Simulation summary

- As substituting for Si at the Σ7 (321)[-111] symmetric tilt grain boundary in diamond-cubic Si, substituting on the most compressed Si site, charge 0, one solute atom per 1.66 nm²: r2SCAN meta-GGA (remark: not checked against measurements; a carrier is delocalized, so it depends on the cell's size) impurity segregation energy with respect to the substitutional position in bulk Si (negative = attractive) -0.11 eV